DFT results

Formula, Space group, System, Method, Result
SrNiSeO6, "P312, no. 149", on the lattice of SrNiTeO6, GGA-PBEsol, Voigt–Reuss–Hill shear modulus 49.57 GPa; Hill Young's modulus EH 123.3 GPa; stiffness matrix element C11 196.1 GPa; stiffness matrix element C12 57.07 GPa; stiffness matrix element C13 34.70 GPa
NiMoH6, "R-3m, no. 166", -, PBEsol+SOC, electronic density of states near the Fermi level (within about 0.2 eV) 0.342 states/eV per atom
Sc2GeI2, "R-3m, no. 166", -, rev-vdW-DF2, formation enthalpy -1.31 eV per atom
C8H26Al2N4, P-1, at 6 GPa, evGW@r²SCAN, calculated energy band gap 6.77 eV